According to r2SCAN+rVV10, a sheet of HfSnSSe3 (space group Pm) (1 layer) has an electron affinity χ of 6.14 eV.

According to DFT (LDA), the (110) surface of Ta5W (space group P4/mmm) (6.9 Å film) has a WF of 4.56 eV.

At the HSE12 level, LaNiGa (space group P63/mmc) shows a D(E) averaged from about 0.4 eV below to about 0.4 eV above EF of 0.690 states/eV per atom.

According to SevenNet-l3i5 (machine-learned potential), Tl substituting for Hg in CdHgTe2 (space group P3m1) (1 in 9) has a ΔE_sub of 0.03 eV.

According to rev-vdW-DF2, a 2D sheet of ZrHf4STe9 has a WF of 4.92 eV.

At the hybrid DFT (HSE06) level, a neutral Si vacancy (site 3 of 4) in W3MoSi8 (space group P4/mmm) (48-atom cell, from the pure elements) (remark: doubtful: it includes the strain energy of another functional's geometry) shows a defect formation enthalpy ΔHf of 3.09 eV.

At the PET-MAD-S 1.6 (machine-learned potential) level, SnGe4Se4Te (space group R3m) (remark: without LO-TO splitting) shows a maximum zone-center phonon frequency (no LO-TO splitting) of 213 cm-1.

At the DFT (PBEsol) level, Co2TaTi (space group P4/mmm) shows a V/N of 13.0 Å³ per atom.

At the mBEEF level, a neutral Hf vacancy in Hf2Fe3Sn (space group P63/mmc) (36-atom cell) shows a D(E) averaged from about 0.4 eV below to about 0.4 eV above EF of 0.629 states/eV per atom, a spin polarization near EF of -23.99 % and a maximum site-projected spin moment of 2.229 μ_B.

At the hybrid DFT (HSE06) level, As substituting for Se in NpSbSe (space group P4/nmm) (1 in 8) shows a net spin magnetisation per cell of 31.07 μ_B and a maximum site-projected spin moment of 3.675 μ_B.

According to GW (G0W0@HSE06), Cd4S3Te (space group Cm) has an onset of the high-absorption region (α ≥ 10/μm) of 3.388 eV, an optical reflectivity at a wavelength of 589 nm of 18.82 %, a RI at 589 nm of 2.530, an absorption index k at 589 nm of 0.080, a RI at 193 nm of 2.554 and an absorption index k at 193 nm of 1.837.

At the hybrid DFT (HSE06) level, Li on the Pb site (Li(Pb)) in scrutinyite (lead dioxide) (substitution level 1/8) (remark: doubtful: it includes the strain energy of another functional's geometry) shows a ΔE_sub of 3.80 eV.

According to hybrid DFT (HSE06), a V2Ti3C5(010) slab (space group C2/m) (6.3 Å thick) has a theoretical bandgap energy of 0.00 eV.

According to DFT (PBEsol), a ReLa2O5(100) slab (space group I4/m) (8.9 Å thick) has an electron affinity χ of 2.01 eV.

At the DFT (r2SCAN) level, a SnNbTa(100) slab (space group I4mm) (7.0 Å thick) shows a D(E) averaged from about 0.2 eV below to about 0.2 eV above EF of 0.882 states/eV per atom.

According to r2SCAN+rVV10, Mn substituting for Nb (site 1 of 2) in Nb3Ni5Sb5 (space group C2) (1 in 6) (remark: doubtful: the moment doesn't fit the electron count, so bands are partly filled on this k-mesh) has a net spin magnetisation per cell of 2.111 μ_B and a maximum site-projected spin moment of 3.784 μ_B.

According to DFT (PBEsol), Ti3Ir2Pd (space group P4/mmm) has an elastic tensor component C33 of 304.4 GPa, an elastic tensor component C44 of 79.48 GPa, a ν (Hill average) of 0.346, a longitudinal wave speed cL in a polycrystal of 5.152 km s⁻¹, a polycrystalline transverse sound velocity of 2.498 km s⁻¹ and a Debye characteristic temperature from elastic data of 340.5 K.

At the DFT (PBEsol) level, AlNi2Ti (space group P6_3/mmc) shows a D(E) averaged from about 0.4 eV below to about 0.4 eV above EF of 0.684 states/eV per atom.

At the HISS+SOC level, an AlBiTe3(010) slab (space group P2_1/m) (12.4 Å thick) shows a theoretical bandgap energy of 1.18 eV.

According to hybrid DFT (HSE06), the (001) surface of TiAu2Zn2 (space group Cmcm) (6.5 Å film) has a WF of 4.37 eV.

At the DFT (LDA) level, a (11-20)-oriented film of sodium titanium disulfide (thickness ≈ 10 Å, Ag substituted for the outermost Na) shows a D(E) averaged from about 0.2 eV below to about 0.2 eV above EF of 0.546 states/eV per atom.

According to DFT (LDA), Sn on the Ti site (Sn(Ti)) in Cr2Ti (space group Fd-3m) (substitution level 1/8) has a D(E) averaged from about 0.4 eV below to about 0.4 eV above EF of 0.745 states/eV per atom.

According to DFT (r2SCAN), a NiCo2Rh(11-20) slab (space group P3m1) (6.4 Å thick) has a D(E) averaged from about 0.2 eV below to about 0.2 eV above EF of 0.912 states/eV per atom, a spin polarization near EF of -65.96 % and a maximum site-projected spin moment of 2.114 μ_B.

According to DFT (PBEsol), the (10-11) surface of MgNi2In4 (space group R-3m) (7.4 Å film) has an E_surf of 0.93 J m⁻².

According to hybrid DFT (HSE06), the (100) surface of ZrAu3 (space group Pmmn) (12.0 Å film) has a theoretical bandgap energy of 0.00 eV.

According to DFT (r2SCAN), a Cd2BaK2Te4(010) slab (space group C2/m) (6.9 Å thick) (remark: doubtful: it includes the strain energy of another functional's geometry) has an E_surf of 0.47 J m⁻².

At the DFT (r2SCAN) level, the (010) surface of ThTlTe2Br (space group P21/m) (8.9 Å film) shows an E_surf of 0.42 J m⁻².

According to DFT (r2SCAN), a neutral Pt-on-Ti antisite (Pt(Ti)) in Ni3Pt3Ti2 (space group Pmmm) (calculated in a cell of 32 atoms) has an average outward breathing displacement of the defect's nearest neighbours of 0.039 Å and a largest displacement magnitude among host-lattice atoms of 0.082 Å.

According to DFT (LDA), Ca on the In site (Ca(In)) in NaCl-type indium monoselenide (substitution level 1/16) (remark: doubtful: it includes the strain energy of another functional's geometry) has a ΔE_sub of -2.83 eV.

According to DFT (PBEsol), Hf5Zr3N4 (space group Cm) has a ΔHf of -1.33 eV atom⁻¹.

At the DFT (LDA) level, HNiOCl (space group P6_3mc) shows a maximum site-projected spin moment of 1.494 μ_B.

At the hybrid DFT (HSE06) level, an Al3AgNi(11-20) slab (space group R3m) (8.5 Å thick) (remark: doubtful: it includes the strain energy of another functional's geometry) shows an E_surf of 1.13 J m⁻².